{"compound": "Zr2MnRu", "space_group": "P4/mmm", "method": "r²SCAN", "electronic density of states at the Fermi level N(EF) [per eV per atom]": 0.76}
{"compound": "Sc4AgAl12", "space_group": "No. 229", "method": "r²SCAN", "ε2 at 0.5 eV excluding the intraband (Drude) term": 87, "ε2 at 0.75 eV excluding the intraband (Drude) term": 48, "ε2 at 1 eV excluding the intraband (Drude) term": 41, "ε2 at 1.25 eV excluding the intraband (Drude) term": 34, "ε2 at 1.5 eV excluding the intraband (Drude) term": 36, "ε2 at 2 eV excluding the intraband (Drude) term": 31}
{"compound": "CsTlCoCl4", "space_group": "P21/m", "method": "r2SCAN+U+rVV10", "computed VBM–CBM gap [eV]": 3.3}
{"compound": "Y6Ag2Ge", "space_group": "No. 189", "method": "r²SCAN", "dNN(Y–Ge) [Å]": 2.94, "dNN(Y–Ag) [Å]": 3.13}
{"compound": "Ca2MnO4", "space_group": "No. 64", "measured": "Ca2MnO4 (K2NiF4 type, I4/mmm): density = 4.067 g/cm³ (powder, 298 K, from measured lattice constants, X-ray density)", "method": "r2SCAN+U", "shear modulus of elasticity [GPa]": 82.4, "modulus of elasticity in tension [GPa]": 210, "ν": 0.27, "crystal density [g cm⁻³]": 4.10, "bulk modulus [GPa]": 155, "elastic anisotropy (universal index)": 0.25}
{"compound": "RbCuMnSe2", "space_group": "No. 119", "method": "r²SCAN", "maximum sphere-projected spin moment [μ_B]": 4.10}
{"compound": "WRh6Pt", "space_group": "C2/m", "method": "r²SCAN", "shear modulus of elasticity [GPa]": 147, "modulus of elasticity in tension [GPa]": 378, "ν": 0.28, "crystal density [g cm⁻³]": 14.6, "bulk modulus [GPa]": 287, "elastic anisotropy (universal index)": 0.36}
{"compound": "HgCo(CO3)2", "space_group": "No. 148", "method": "r2SCAN+U", "formation energy [eV per atom]": -1.3}
{"compound": "KTl2In3F12", "space_group": "No. 166", "method": "r2SCAN+SOC", "valence-band spin splitting Δv [meV]": 0.00, "valence-band spin-splitting constant [eV Å]": 0.00, "CB spin splitting [meV]": 0.00, "spin-splitting parameter α of the conduction band [eV Å]": 0.00}
{"compound": "Ca6Zn5Ga", "space_group": "No. 65", "method": "r²SCAN", "3d-projected electron count per Zn site in the occupied bands": 10, "Zn 3d-band center vs. EF (occupied states) [eV]": -7.19, "4s-projected electron count per Ga site in the occupied bands": 1.7, "Ga 4s-band center vs. EF (occupied states) [eV]": -5.70, "4p-projected electron count per Ga site in the occupied bands": 3.5, "Ga 4p-band center vs. EF (occupied states) [eV]": -1.21}
{"compound": "LuTc4Ge2", "space_group": "No. 65", "method": "r²SCAN", "electronic density of states at the Fermi level N(EF) [per eV per atom]": 0.75}
{"compound": "Cs2Gd2Se3S", "space_group": "P3m1", "method": "r2SCAN+rVV10", "electron density-of-states effective mass [m_0]": 0.98, "electron effective density of states (Nc) at room temperature [cm⁻³]": 2.4e+19, "energy difference from the first conduction band to the next with the same spin [eV]": 0.00, "hole effective mass [m_0]": 1.0, "hole density-of-states effective mass [m_0]": 2.1, "effective density of states at the valence band edge at room temperature [cm⁻³]": 7.7e+19}
{"compound": "Tb2O3", "space_group": "No. 12", "method": "r²SCAN", "⟨q_Bader⟩(Tb) [e]": 2.15, "⟨q_Bader⟩(O) [e]": -1.43}
{"compound": "ZnIn2TiO6", "space_group": "No. 146", "method": "r²SCAN", "computed VBM–CBM gap [eV]": 2.9}
{"compound": "ScHBrCl", "space_group": "No. 186", "method": "r2SCAN+SOC", "valence-band spin splitting Δv [meV]": 72, "valence-band spin-splitting constant [eV Å]": 0.45, "CB spin splitting [meV]": 13}
{"compound": "Sr2AlGeAs", "space_group": "No. 11", "method": "r2SCAN+rVV10", "first-order pressure coefficient of the electronic gap [meV/GPa]": -25.0, "computed dE_g/d ln V [eV]": 0.89, "computed direct-gap volume deformation potential aV [eV]": 1.37, "bulk modulus [GPa]": 35.6}
{"compound": "Zr2Sb", "space_group": "No. 62", "method": "r²SCAN", "Sb-site Vzz [×10²¹ V/m²]": 8.15, "EFG asymmetry parameter η at the Sb site": 0.35, "modulus of the antimony nuclear quadrupole coupling e²Qq/h [MHz]": 107, "highest ν_NQR(Sb) [MHz]": 31.4}
{"compound": "ScZr4Pd5", "space_group": "No. 123", "method": "r²SCAN", "reflectance at 450 nm [%]": 28, "reflectance at 550 nm [%]": 55, "reflectance at 633 nm [%]": 71, "reflectance at 650 nm [%]": 73}
{"compound": "C16H16O5S", "space_group": "No. 2", "method": "r2SCAN+rVV10", "ΔE_hull [meV/atom]": 226, "energy of cohesion [eV per atom]": 4.93, "crystal density [g cm⁻³]": 1.50}
{"compound": "MgHg2S3", "space_group": "No. 44", "method": "r2SCAN+rVV10 shifted to the HSE06 gap", "RI at 589 nm (along a)": 2.73, "refractive index at 589 nm for light polarized along b": 2.69, "n (E ∥ c, λ = 589 nm)": 2.73}
{"compound": "Ti2MoSn", "space_group": "No. 63", "method": "r²SCAN", "position of the reflectivity dip [nm]": 390, "reflectance at the dip [%]": 52}
{"compound": "Sr3Ni4Si4", "space_group": "No. 71", "method": "r²SCAN", "L* (CIELAB colour)": 78, "CIELAB a*": 1, "CIELAB b* (+ yellow, − blue)": 7, "chroma (C*ab)": 7}
{"compound": "Zr2FeRu", "space_group": "No. 123", "method": "r²SCAN", "dNN(Zr–Fe) [Å]": 2.80, "dNN(Zr–Ru) [Å]": 2.80}
{"compound": "Ag4Ge2Te5", "space_group": "No. 166", "method": "HSE06", "computed VBM–CBM gap [eV]": 0.0}
{"compound": "AgH3F6", "space_group": "No. 2", "method": "r2SCAN+rVV10", "computed direct band gap [eV]": 0.91}
{"compound": "Y3Ni4Cu2", "space_group": "No. 12", "method": "r²SCAN", "elastic modulus c46 [GPa]": 14.7}
{"compound": "Y6MgRu5", "space_group": "Immm", "method": "r²SCAN", "⟨q_Bader⟩(Y) [e]": 1.45, "⟨q_Bader⟩(Mg) [e]": 1.03, "⟨q_Bader⟩(Ru) [e]": -1.94}
{"compound": "NaMo6Cl13", "space_group": "No. 2", "method": "r2SCAN+U+rVV10", "elastic modulus c11 [GPa]": 32.1, "elastic modulus c12 [GPa]": 10.5, "elastic modulus c13 [GPa]": 10.9, "elastic modulus c22 [GPa]": 26.3, "elastic modulus c23 [GPa]": 12.5, "elastic modulus c33 [GPa]": 40.3}
{"compound": "SrWF6", "space_group": "No. 148", "method": "r2SCAN+U", "mean Bader atomic volume of strontium [Å³]": 17.9, "mean Bader atomic volume of tungsten [Å³]": 11.4, "mean Bader atomic volume of fluorine [Å³]": 17.6}
{"compound": "Li2BiSbSe4", "space_group": "No. 10", "method": "r2SCAN+SOC", "valence-band spin splitting Δv [meV]": 0.00, "valence-band spin-splitting constant [eV Å]": 0.00, "CB spin splitting [meV]": 0.00, "spin-splitting parameter α of the conduction band [eV Å]": 0.00}
{"compound": "Y6C4Te", "space_group": "Cmcm", "method": "r²SCAN", "ε2 at 0.5 eV excluding the intraband (Drude) term": 15, "ε2 at 0.75 eV excluding the intraband (Drude) term": 16, "ε2 at 1 eV excluding the intraband (Drude) term": 14, "ε2 at 1.25 eV excluding the intraband (Drude) term": 12, "ε2 at 1.5 eV excluding the intraband (Drude) term": 9.5, "ε2 at 2 eV excluding the intraband (Drude) term": 11}
{"compound": "Ba4AgN", "space_group": "No. 14", "method": "r²SCAN", "worst-axis ρ0λ [×10⁻¹⁶ Ω m²]": 131}